Calculated properties

2,2,6,6-tetramethyl-3,5-heptanedione (enol) adsorbed on dried amorphous SiO2, with strained, exposed Si and 1.4 free OH per nm², intact molecule, surface coverage 0.34 nm^-2 by r2SCAN+rVV10 (remark: this method missed its lab check; one small patch, and a learned potential made the glass; the surface is metastable, as it has a lower form) → energy of adsorption, negative when adsorption is favorable -1.94 eV